Simulation summary

| Compound | Space group | Method | Result |
|---|---|---|---|
| yttrium platinum germanide YPt₂Ge₂ | C2/m | r2SCAN | electric field gradient Vzz at Y -6.67 ×10²¹ V/m²; Y quadrupolar asymmetry parameter ηQ 0.87; electric field gradient Vzz at Ge 6.94 ×10²¹ V/m²; Ge quadrupolar asymmetry parameter ηQ 0.64; magnitude of the Ge quadrupole coupling constant 32.9 MHz; highest ν_NQR(Ge) 5.29 MHz |
| RhCuAuZn | Pmmm | r2SCAN | electric field gradient Vzz at Zn 3.20 ×10²¹ V/m²; Zn quadrupolar asymmetry parameter ηQ 0.21; magnitude of the Zn quadrupole coupling constant 9.43 MHz; highest ν_NQR(Zn) 2.80 MHz |
| PHSF₂ | P2₁/c | r2SCAN+rVV10 | electric field gradient Vzz at P -11.0 ×10²¹ V/m²; P quadrupolar asymmetry parameter ηQ 0.62; electric field gradient Vzz at H 1.69 ×10²¹ V/m²; H quadrupolar asymmetry parameter ηQ 0.01; magnitude of the H quadrupole coupling constant 0.117 MHz; highest ν_NQR(H) 0.088 MHz |
| Cd₄Be₃Si₃O₁₂Se | P4̄3n | r2SCAN | electric field gradient Vzz at Se 0.00 ×10²¹ V/m² |
| titanium indium germanide Ti₆InGe | Amm2 | r2SCAN | electric field gradient Vzz at In 1.01 ×10²¹ V/m²; In quadrupolar asymmetry parameter ηQ 0.05; magnitude of the In quadrupole coupling constant 18.8 MHz; highest ν_NQR(In) 3.13 MHz; electric field gradient Vzz at Ge -1.93 ×10²¹ V/m²; Ge quadrupolar asymmetry parameter ηQ 0.85 |
| YCo₄In intermetallic | F4̄3m | r2SCAN | electric field gradient Vzz at Y 0.00 ×10²¹ V/m²; electric field gradient Vzz at Co -2.01 ×10²¹ V/m²; Co quadrupolar asymmetry parameter ηQ 0.00; magnitude of the Co quadrupole coupling constant 20.4 MHz; highest ν_NQR(Co) 4.37 MHz; electric field gradient Vzz at In 0.00 ×10²¹ V/m² |
| La₂Zn₄InGa₃ intermetallic | P4̄m2 | r2SCAN | electric field gradient Vzz at La 6.40 ×10²¹ V/m²; La quadrupolar asymmetry parameter ηQ 0.13; magnitude of the La quadrupole coupling constant 31.9 MHz; highest ν_NQR(La) 6.82 MHz; electric field gradient Vzz at In -13.2 ×10²¹ V/m²; In quadrupolar asymmetry parameter ηQ 0.00 |
| RaLa3Ni2O8 | Amm2 | r2SCAN+U | electric field gradient Vzz at Ra -0.65 ×10²¹ V/m²; Ra quadrupolar asymmetry parameter ηQ 0.49 |
| LiCuMnCl4 | Imma | r2SCAN+U | electric field gradient Vzz at Li 0.046 ×10²¹ V/m²; Li quadrupolar asymmetry parameter ηQ 0.49; magnitude of the Li quadrupole coupling constant 0.045 MHz; highest ν_NQR(Li) 0.023 MHz; electric field gradient Vzz at Cu -1.49 ×10²¹ V/m²; Cu quadrupolar asymmetry parameter ηQ 0.65 |
| TaWCo₆ intermetallic | P6̄m2 | r2SCAN | electric field gradient Vzz at Ta -7.22 ×10²¹ V/m²; Ta quadrupolar asymmetry parameter ηQ 0.12; magnitude of the Ta quadrupole coupling constant 553 MHz; highest ν_NQR(Ta) 118 MHz; electric field gradient Vzz at W -7.92 ×10²¹ V/m²; W quadrupolar asymmetry parameter ηQ 0.57 |
| ScFeIr intermetallic | Imma | r2SCAN | electric field gradient Vzz at Sc -0.21 ×10²¹ V/m²; Sc quadrupolar asymmetry parameter ηQ 0.94; magnitude of the Sc quadrupole coupling constant 1.11 MHz; highest ν_NQR(Sc) 0.216 MHz; electric field gradient Vzz at Fe -5.51 ×10²¹ V/m²; Fe quadrupolar asymmetry parameter ηQ 0.15 |
| TiTaGeC | P6₃mc | r2SCAN | electric field gradient Vzz at C 0.16 ×10²¹ V/m²; C quadrupolar asymmetry parameter ηQ 0.00 |